DFT results

With r2SCAN with HSE06 band edges, we obtain for P replacing S in IrSSb (Pbca, orthorhombic) (growth conditions most conducive to defect formation) (remark: further charges may be stable) an E$_{f}$(q = -1, E$_{F}$ = E$_{VBM}$) of 1.81 eV.

Calculations on Fe replacing Mo in 3R-molybdenum ditelluride (R3m, rhombohedral) with r2SCAN+rVV10 with HSE06 band edges yield a number of singly occupied orbitals in the +2 charge state of 0.00, a number of singly occupied orbitals in the +1 charge state of 1, a number of singly occupied orbitals in the 0 charge state of 2, a number of singly occupied orbitals in the -1 charge state of 3 and a number of singly occupied orbitals in the -2 charge state of 4.

Calculations on a defect pair of Hf replacing Ge and Y replacing Ge in quartz-type germania with HSE06 (remark: Hf_Ge–Y_Ge(0) is lower with its parts further apart; Y_Ge can rearrange into a lower defect) yield a binding energy of the complex (isolated defects minus complex) for neutral pair from neutral constituents of 0.20 eV.

With r2SCAN with HSE06 band edges, we obtain for F on O's site in α-Zn2V2O7 (C2/c) (site 8f at 0.22 0.42 0.11) a full width at half maximum of the emission band at room temperature for hole capture at charge 0 of 0.62 eV.

Calculations on P on Si's site next to a vacancy of C in 3C-SiC (F-43m) with HSE06 yield a total magnetization for charge state q = +3 of 0 Bohr magnetons, a total magnetization for charge state q = +2 of 1 Bohr magnetons, a total magnetization for charge state q = +1 of 0 Bohr magnetons and a total magnetization for charge state q = 0 of 1 Bohr magnetons.

With r2SCAN, we obtain for a self-trapped hole (STH) in aluminum tetraoxycarbide (Al$_{4}$CO$_{4}$) (Cmc2$_{1}$, orthorhombic) a trapping energy E$_{trap}$ of 0.84 eV, a height of the level above the top of the valence band of 1.87 eV, an energy cost of the lattice distortion of 1.03 eV and a hopping barrier of 0.38 eV.

With r2SCAN, we obtain for the (110) surface plane of copper selenophosphate (Cu$_{3}$PSe$_{4}$) (I$\bar{4}$2m, tetragonal) (CuPSe$_{2}$ termination above Se, from the bulk band edges) a CBM depth below vacuum of 5.3 eV.

Calculations on Al$_{8}$Fe$_{3}$(001) surface (C2/c, monoclinic) (Al termination above Fe, Al and Al) with r2SCAN yield a specific surface energy of 1.7 J/m2.

Calculations on a defect pair of Ge replacing Al and Y replacing Al in wurtzite aluminum nitride with HSE06 (remark: the host may rearrange around Ge_Al–Y_Al(-2); some electrons of Ge_Al–Y_Al(-2) may be the host's own; a lower state of Ge_Al–Y_Al(-2) may be missing) yield a total magnetization for charge state q = -2 of 1 Bohr magnetons.

With r2SCAN, we obtain for Cu$_{2}$NiZn$_{5}$(001) surface (I4/mmm, tetragonal) (NiZn termination above 2 Zn and, on the other side, 2 Zn termination above 2 Cu) an average surface formation energy of 1.47 J/m2 and a mean tensile surface stress τ (in-plane average) of 1.8 N/m.

Calculations on a Ge vacancy in copper germanium sulfide (Cu$_{2}$GeS$_{3}$) (Imm2, orthorhombic) with r2SCAN with HSE06 band edges (remark: further charges may be stable) yield an E(0/1-) - E$_{VBM}$ of 0.19 eV, an E$_{CBM}$ - E(0/1-) of 0.46 eV, an E(1-/2-) - E$_{VBM}$ of 0.35 eV and an E$_{CBM}$ - E(1-/2-) of 0.30 eV.

Calculations on the (100) surface of half-Heusler ScNiBi (F-43m) (ending in Ni over ScBi, from the bulk band edges) with r2SCAN yield an ionization potential (IP) of 3.7 eV.